Computed values

Within r2SCAN+rVV10, Hg3S2F2 (I213) is found to have a formation energy from the elements of -0.92 eV atom⁻¹. Within r²SCAN, CaW₂O₇ (No. 36) is found to have a net magnetization of 0.00 μB/atom.